DFT results

crystal  system  method  remark  result
α-cristobalite SiO2(101) surface with 4.9 single silanol groups per nm²  O atom (in Cl4HMoO; bonded to H and Mo; donating an H bond to O) of the adsorbed product of the step O-H* + MoOCl4 → O-MoCl4(OH)*, surface coverage 0.61 nm⁻²  r2SCAN on r2SCAN+rVV10 geometries  the product may have lower forms  net Bader charge of the oxygen atom in the ground state -1.05 e; O Bader charge (core-hole state, incl. hole charge) -0.76 e; Bader electrons gained by the adsorbate upon core-hole creation (overestimates the charge transfer) 0.20
gaseous GaH2(OH2)⁻  singlet, in loosely held pieces, anion of: aquadihydridogallium  ωB97X-D3(BJ)  -  distance between the closest pair of gallium and hydrogen atoms 1.725 angstrom; Ga–O interatomic distance 3.699 angstrom
Ru(0001) (clean surface)  reaction [C6H17N2Si]* + RuCpEt(CO)2 → [C6H17N2Si]Ru(C5H5)Et(CO)* + CO (RuCpEt(CO)2 = dicarbonyl(cyclopentadienyl)(ethyl)ruthenium) at a full inhibitor layer of bis(dimethylamino)dimethylsilane (bound by SiMe2(NMe2)2 → SiC6H17N2* + ½ H2; 1.9 per nm²), cell footprint 1.57 nm², gas pressure set to 10 Pa  transition-state theory on r2SCAN+rVV10  not checked against measurements; an unconfirmed saddle; with estimated vibrations  log10 of the prefactor of the reaction from the adsorbed state in s⁻¹ at 250 °C 11.1; log10 of the forward rate constant from the adsorbed state (s⁻¹) at 250 °C -11.0
F-loss channel forming SiHBr2⁻ in DEA to gaseous SiHFBr2  -  PBE0-D3(BJ)//ωB97X-D3(BJ)  not checked against measurements  thermodynamic threshold (T = 0 K) 3.79 eV
isolated neutral P–Pd diatomic system  b = 0 trajectory on the lowest electronic state found, as a function of relative translational energy  scalar-relativistic LDA  not checked against measurements  distance of closest approach at 1000 eV 0.540 angstrom; distance of closest approach at 3000 eV 0.369 angstrom
freestanding anatase (I41/amd) TiO2 (112) slab with 6 cation layers  -2% in-plane biaxial strain, unpassivated  HSE06 on r2SCAN+rVV10 geometries  not checked against measurements; the k-mesh can miss a band edge  mean IE of the two faces 8.93 eV; E_ea averaged over the two sides 5.09 eV; calculated E_g (counting any surface states) 3.84 eV
amorphous In-Ga-Zn oxide (In:Ga:Zn = 1:4:1)  O atom (bonded to 3 Ga; 2.79 Å from the defect) at an O vacancy (charge 0; the missing O was bonded to 3 Ga; nearest metals Ga at 1.4 Å, Ga at 1.6 Å, Ga at 2.1 Å, Ga at 2.8 Å and Ga at 3.4 Å)  LAK on r2SCAN geometries  such values missed their lab check; a learned potential made the glass  ¹⁷O quadrupole coupling constant (C_Q) 5.78 MHz
low-density a-InGaZnO4 model with ρ = 5.24 g·cm⁻³  Ga atom (bonded to 4 O; 2.46 Å from the defect) at interstitial H (charge -1; as a hydroxyl; nearest metals Ga at 2.5 Å, Zn at 2.5 Å, In at 2.7 Å, Zn at 3.0 Å and In at 3.1 Å)  LAK on r2SCAN geometries  such values missed their lab check; a learned potential made the glass; it may ionize in a larger cell; metals trap two of the electrons, and in HSE06 such forms are almost never as stable as charge +1; includes a lasting rearrangement of the glass  nuclear quadrupole coupling constant C_Q of ⁷¹Ga -12.9 MHz
the third transition state in the aqueous cleavage of the Si-O bond of SiF3-OSi(CH3)3 (a cluster model of a silylated oxide or low-k film) by F⁻  3 further explicit waters, etchant at 1 mol/L, associative path; at this point: 3 H transfers  ωB97M-V/SMD//B3LYP-D4  -  Wiberg bond order (WBO) of the silicon–oxygen bond to the leaving group 0.51; central Si atomic charge (IAO) 1.95 e; charge of the departing O atom in the intrinsic atomic orbital basis -0.97 e
wurtzite AlN with In on 4.17% of the cation sites  stress-free, one quasi-random Al46In2N48 cell, lowest unconstrained path found for polarization reversal in 48 formula units  DFT-r2SCAN  not checked against measurements  ferroelectric switching energy barrier 85.7 meV per formula unit
amorphous In-Ga-Zn oxide (In:Ga:Zn = 1:1:2)  O atom (bonded to 1 Ga and 2 Zn; 2.64 Å from the defect) at an O vacancy holding one H (charge -1; as H on metal; the missing O was bonded to 2 In and 2 Zn; nearest metals In at 1.7 Å, Zn at 1.9 Å, Zn at 2.0 Å, Zn at 2.6 Å and Zn at 3.3 Å)  DFT-r2SCAN  not checked against measurements; a learned potential made the glass; it may ionize in a larger cell; metals trap two of the electrons, and in HSE06 such forms are almost never as stable as charge +1; includes a lasting rearrangement of the glass; without the cell's charged background, about 0.2 eV higher per unit of positive charge; with the core hole its sign may differ  initial-state O 1s core-level binding energy shift relative to the O average in the defect-free film -0.32 eV; initial-state ΔBE(O 1s) vs. the same atom without the defect -0.29 eV
AlH3I* -> AlH3* + I* on γ-TiAl(110) with Al termination  -  optB88-vdW//rev-vdW-DF2  this method puts whole depositions too far uphill; a bond is so stretched that an adsorbate may be little more than its pieces  Δ_rE for separately adsorbed species 0.50 eV
(2×1) phase of H-covered Si(001)  reaction Si3H8(g) + H* → SiH3* + Si2H6(g) (exchange with a surface group; the molecule's Si atom gives one of its own H atoms to the leaving group, and takes the surface's) at a surface Ge atom next to Si, 2.36 nm² supercell  r2SCAN+rVV10  -  Si–Ge distance for the bond formed in the reaction, in the product 2.37 angstrom; Si–H distance for the bond formed in the reaction, in the product 1.49 angstrom
layered hexagonal phase of ZnO with a cadmium cation fraction of 4.17%, constrained to stay flat  zero pressure, one Zn46Cd2O48 SQS  r2SCAN+rVV10  -  volume per cation site 22.72 Å^3; c/a axial ratio 1.302
bare NiAl(110)  surface Ni atom (bonded to H, 6 Al and 3 Ni, and to As of the adsorbate; level with the adsorbate-free surface's top heavy atom; one of 2 alike) beside reacted AsH3 (split into AsH (on Al and Ni) and 2 × H (on Ni)), coverage 1.08 per nm²  RPBE ΔSCF on r2SCAN+rVV10 geometries  its lab check passed, but had no case like this; other products may be lower  BE(Ni 2p3/2) relative to the Fermi edge with single-line experimental calibration 852.89 eV; Ni 2p3/2 chemical shift referenced to the substrate's own Ni 2p3/2 line 0.01 eV
amorphous 5:1:3 indium-gallium-zinc oxide  Ga atom (bonded to 5 O; to 6 O without the defect; 3.67 Å from the defect) at an O vacancy holding two H (charge 0; as two H on metals; the missing O was bonded to 3 In and 1 Zn; nearest metals In at 1.9 Å, In at 2.5 Å, In at 2.5 Å, Zn at 2.6 Å and In at 3.6 Å)  HSE06 on r2SCAN geometries  such values missed their lab check; a learned potential made the glass; the sign means little, as η is near 1  nuclear quadrupole coupling constant C_Q of ⁷¹Ga -17.7 MHz